Simulation summary

## intergranular diffusion of Ga along the Σ9 (221)[11̄0] symmetric tilt boundary in fcc Au
PBEsol results
remark: the same calculation in r2SCAN missed its lab check
substitutional Ga energy relative to the most stable Ga site there: 0.00 eV
energy of substitutional Ga paired with an Au-site vacancy, relative to the lowest-energy Ga state there: 0.52 eV
ΔE_int for Ga (interstitial or interstitialcy, relative to the most stable Ga state there): 0.22 eV